DFT results

1. Ti_Si in MoSi2(112) (tetragonal phase, Si termination, depth 4.4 Å): r²SCAN+rVV10 on rescaled rev-vdW-DF2 geometries (remark: the same calculation in rev-vdW-DF2 missed its lab check on pure metals) substitution energy of Ti for Si relative to bulk Ti and bulk Si 0.58 eV
2. Pd substituting for Ta in amorphous Ta50Si20N30, mean over sites: PBEsol on r²SCAN geometries (remark: not checked against measurements; a learned potential made the glass) E_sub (vs. bulk Pd and bulk Ta) 1.11 eV
3. C substituting for one Si atom in the top layer of the Co/Si-terminated CoSi2(110) surface, C relaxes off the site: rev-vdW-DF2 (remark: this method missed its lab check on pure metals) E_sub (C from CH4(g) − 2 H2(g), Si to Si(s)) 3.38 eV, impurity segregation energy, E(this site) − E(same site type 3.8 Å deep) -0.34 eV
4. Al/Co-terminated CoAl(110) with one Al atom 4.1 Å below the surface replaced by Si: RPBE on rescaled rev-vdW-DF2 geometries (remark: the same calculation in rev-vdW-DF2 missed its lab check on pure metals) substitution energy of Si for Al relative to bulk Si and bulk Al -0.06 eV
5. Co/Si-terminated CoSi(100) with one Si atom 0.6 Å below the surface replaced by Hf: rev-vdW-DF2 (remark: this method missed its lab check on pure metals; the clean slab may be magnetic) substitution energy of Hf for Si relative to bulk Hf and bulk Si 0.22 eV
6. (110) face of tungsten with one tin atom incorporated substitutionally in its first atomic layer: BEEF-vdW on rescaled rev-vdW-DF2 geometries (remark: the same calculation in rev-vdW-DF2 missed its lab check on pure metals) substitution energy referenced to solid α-Sn and solid W -1.24 eV, impurity segregation energy, E(this site) − E(same site type 4.4 Å deep) -3.12 eV
7. stepped Rh(211) with one Rh atom at a depth of 4.5 Å replaced by P: BEEF-vdW on rescaled rev-vdW-DF2 geometries (remark: the same calculation in rev-vdW-DF2 missed its lab check on pure metals) substitution energy of P for Rh (P referenced to gas-phase PH3 minus 3/2 H2, Rh to solid Rh) -0.24 eV
8. Al/Ir-terminated IrAl(110) with one Al atom 2.2 Å below the surface replaced by Ge: r²SCAN+rVV10 on rescaled rev-vdW-DF2 geometries (remark: the same calculation in rev-vdW-DF2 missed its lab check on pure metals) substitution energy of Ge for Al relative to bulk Ge and bulk Al 1.83 eV, impurity segregation energy, E(this site) − E(same site type 4.4 Å deep) -0.42 eV
9. single zinc solute atom on a substitutional site 3.9 Å below the (100) surface of palladium: r²SCAN+rVV10 on rescaled rev-vdW-DF2 geometries (remark: the same calculation in rev-vdW-DF2 missed its lab check on pure metals) substitution energy of Zn for Pd relative to bulk Zn and bulk Pd -1.58 eV
10. S in place of one Cu atom 4.1 Å below the Cu(111) surface: BEEF-vdW on rescaled rev-vdW-DF2 geometries (remark: the same calculation in rev-vdW-DF2 missed its lab check on pure metals) substitution energy of S for Cu (S referenced to gas-phase H2S minus H2, Cu to solid Cu) 0.74 eV
11. B in place of one Al atom 5.8 Å below the Al-terminated RuAl(100) surface: rev-vdW-DF2 (remark: this method missed its lab check on pure metals) substitution energy of B for Al (B referenced to gas-phase BH3 minus 3/2 H2, Al to solid Al) 0.99 eV
12. substitutional In on one Si site 5.1 Å below the Si-terminated PtSi(011) surface, axes b < a < c: BEEF-vdW on rescaled rev-vdW-DF2 geometries (remark: the same calculation in rev-vdW-DF2 missed its lab check on pure metals) substitution energy of In for Si (In referenced to gas-phase InH3 minus 3/2 H2, Si to solid Si) -1.34 eV
13. Cl in place of one Ti atom 4.2 Å below the TiN(100) surface: r²SCAN+rVV10 on rescaled rev-vdW-DF2 geometries (remark: the same calculation in rev-vdW-DF2 missed its lab check on pure metals; run without spin, though it may be magnetic) E_f(Cl_Ti) vs. HCl(g) − 0.5 H2(g) and solid Ti 8.83 eV
14. C in place of one Si atom in the top plane of the Si/Ti-terminated C54-TiSi2(131) surface, axes a < b < c, C relaxes off the site: BEEF-vdW on rescaled rev-vdW-DF2 geometries (remark: the same calculation in rev-vdW-DF2 missed its lab check on pure metals) E_sub (C from CH4(g) − 2 H2(g), Si to Si(s)) 2.84 eV, impurity segregation energy, E(this site) − E(same site type 4.6 Å deep) -1.38 eV
15. Ru substituting for Ta in amorphous Ni50Ta50, mean over sites: RPBE on r²SCAN geometries (remark: not checked against measurements; a learned potential made the glass; only 2 sites gave a value) E_sub (vs. bulk Ru and bulk Ta) -0.51 eV
16. Pt in place of one Ir atom 0.7 Å below the stepped Ir(211) surface: r²SCAN+rVV10 on rescaled rev-vdW-DF2 geometries (remark: the same calculation in rev-vdW-DF2 missed its lab check on pure metals) substitution energy of Pt for Ir relative to bulk Pt and bulk Ir -0.19 eV, impurity segregation energy, E(this site) − E(same site type 4.6 Å deep) -0.46 eV
17. C in place of one Zr atom 4.6 Å below the Si-terminated ZrSi2(021) surface, axes c < a < b, C relaxes off the site: RPBE on rescaled rev-vdW-DF2 geometries (remark: the same calculation in rev-vdW-DF2 missed its lab check on pure metals) E_sub (C from CH4(g) − 2 H2(g), Zr to Zr(s)) 6.65 eV
18. S_Si in NbSi2(10-12) (Si-terminated, top-plane site): RPBE on rescaled rev-vdW-DF2 geometries (remark: the same calculation in rev-vdW-DF2 missed its lab check on pure metals) substitution energy of S for Si (S referenced to gas-phase H2S minus H2, Si to solid Si) -0.84 eV, impurity segregation energy, E(this site) − E(same site type 4.1 Å deep) -1.77 eV
19. substitutional Pt on one Al site 5.3 Å below the Al-terminated Al3Ta(110) surface: rev-vdW-DF2 (remark: this method missed its lab check on pure metals) substitution energy of Pt for Al relative to bulk Pt and bulk Al -0.77 eV
20. Si/Ti-terminated Ti5Si3(0001) with one Ti atom 3.8 Å below the surface replaced by Cl: RPBE on rescaled rev-vdW-DF2 geometries (remark: the same calculation in rev-vdW-DF2 missed its lab check on pure metals) E_f(Cl_Ti) vs. HCl(g) − 0.5 H2(g) and solid Ti 5.00 eV
21. Pd on Ta's site in amorphous TaN, mean over sites: r2SCAN (remark: not checked against measurements; a learned potential made the glass) E_sub (vs. bulk Pd and bulk Ta) 2.27 eV
22. In in place of one Ti atom 4.0 Å below the Al-terminated Al3Ti(110) surface: RPBE on rescaled rev-vdW-DF2 geometries (remark: the same calculation in rev-vdW-DF2 missed its lab check on pure metals) substitution energy of In for Ti (In referenced to gas-phase InH3 minus 3/2 H2, Ti to solid Ti) 0.48 eV
23. Ru in place of one Ta atom 1.2 Å below the Si-terminated TaSi2(10-12) surface: rev-vdW-DF2 (remark: this method missed its lab check on pure metals) substitution energy of Ru for Ta relative to bulk Ru and bulk Ta 0.07 eV, impurity segregation energy, E(this site) − E(same site type 4.2 Å deep) -0.65 eV
24. Ni/Si-terminated NiSi(111) with one Si atom 2.5 Å below the surface replaced by Cl, axes b < a < c: r²SCAN+rVV10 on rescaled rev-vdW-DF2 geometries (remark: the same calculation in rev-vdW-DF2 missed its lab check on pure metals) E_f(Cl_Si) vs. HCl(g) − 0.5 H2(g) and solid Si 3.25 eV, impurity segregation energy, E(this site) − E(same site type 4.9 Å deep) 0.05 eV
25. Al/Ni-terminated NiAl(110) with one Ni atom 2.1 Å below the surface replaced by C, C relaxes off the site: r²SCAN+rVV10 on rescaled rev-vdW-DF2 geometries (remark: the same calculation in rev-vdW-DF2 missed its lab check on pure metals; metastable, as the impurity lies over 1 eV lower away from the site) substitution energy with C referenced to gas-phase CH4 minus 2 H2 and Ni to ferromagnetic bulk Ni 4.88 eV, impurity segregation energy, E(this site) − E(same site type 4.2 Å deep) -0.09 eV
26. W_Si in WSi2(112) (tetragonal phase, Si termination, depth 0.5 Å): BEEF-vdW on rescaled rev-vdW-DF2 geometries (remark: the same calculation in rev-vdW-DF2 missed its lab check on pure metals) substitution energy of W for Si relative to bulk W and bulk Si 2.03 eV, impurity segregation energy, E(this site) − E(same site type 4.4 Å deep) -0.30 eV
27. (111) face of platinum with one nickel atom incorporated substitutionally in its first atomic layer: r²SCAN+rVV10 on rescaled rev-vdW-DF2 geometries (remark: the same calculation in rev-vdW-DF2 missed its lab check on pure metals) Ni-for-Pt replacement energy (reference states: ferromagnetic solid for Ni, elemental solid for Pt) 0.41 eV
28. Al substituting for Ti in amorphous TiSi, mean over sites: r2SCAN (remark: not checked against measurements; a learned potential made the glass) E_sub (vs. bulk Al and bulk Ti) 1.22 eV
29. single rhodium solute atom on a substitutional site 4.4 Å below the (110) surface of molybdenum: RPBE on rescaled rev-vdW-DF2 geometries (remark: the same calculation in rev-vdW-DF2 missed its lab check on pure metals) substitution energy of Rh for Mo relative to bulk Rh and bulk Mo 0.53 eV
30. Ge occupying a single Si vacancy 3.5 Å below the δ-Ni2Si(100) surface with Ni termination, axes b < a < c: RPBE on rescaled rev-vdW-DF2 geometries (remark: the same calculation in rev-vdW-DF2 missed its lab check on pure metals; the clean slab may be magnetic) substitution energy of Ge for Si relative to bulk Ge and bulk Si 0.79 eV
31. O_Ni in FM Ni(100) (site depth 5.2 Å), O relaxes off the site: rev-vdW-DF2 (remark: this method missed its lab check on pure metals) substitution energy with O referenced to gas-phase H2O minus H2 and Ni to ferromagnetic bulk Ni 2.95 eV
32. C in place of one Rh atom 0.5 Å below the Si-terminated MnP-type RhSi(011) surface, axes b < a < c, C relaxes off the site: rev-vdW-DF2 (remark: this method missed its lab check on pure metals) E_sub (C from CH4(g) − 2 H2(g), Rh to Rh(s)) 4.63 eV